{"formula": "PtZrSSe3", "sg": "Pm", "case": "isolated sheet, 3 layers", "xc": "sX-LDA", "remark": "doubtful", "ionization potential [eV]": 5.6}
{"formula": "Y2CaAs2 (101)", "sg": "P4/mbm", "case": "10.5 Å film", "xc": "r²SCAN", "ionization potential [eV]": 3.1}
{"formula": "Si (010)", "sg": "C2/m", "case": "7.7 Å film, hydrogen-capped", "xc": "GGA-PBEsol", "ionization potential [eV]": 5.4}
{"formula": "NbAsO5", "sg": "P4/n", "case": "(100) surface, 6.6 Å film", "xc": "r2SCAN+D3(BJ)-ATM+SOC", "ionization potential [eV]": 8.4}
{"formula": "Sn2GeSi2 (100)", "sg": "C2/m", "case": "10.4 Å film, hydrogen-capped", "xc": "GGA-PBEsol", "ionization potential [eV]": 4.1}
{"formula": "LiRbTeCl6 (11-20)", "sg": "P312", "case": "6.6 Å film", "xc": "HSE12s", "ionization potential [eV]": 7.5}
{"formula": "ScIn3GaN5", "sg": "R3m", "case": "(11-20) surface, 5.2 Å film", "xc": "r2SCAN+rVV10", "ionization potential [eV]": 4.9}
{"formula": "Mg2C (110)", "sg": "Fm-3m", "case": "7.7 Å film", "xc": "TASK", "ionization potential [eV]": 3.7}
{"formula": "In2S3 (110)", "sg": "Imm2", "case": "11.2 Å film", "xc": "r²SCAN", "ionization potential [eV]": 6.8}
{"formula": "CaSr2O3 (10-10)", "sg": "P-3m1", "case": "12.3 Å film", "xc": "HLE16", "ionization potential [eV]": 3.7}
{"formula": "Hg2CdTe3 (010)", "sg": "Cc", "case": "20.7 Å film", "xc": "PBEsol+D3", "ionization potential [eV]": 5.0}
{"formula": "HgCd2Te3 (010)", "sg": "Cc", "case": "13.8 Å film", "xc": "GGA-PBEsol", "ionization potential [eV]": 5.1}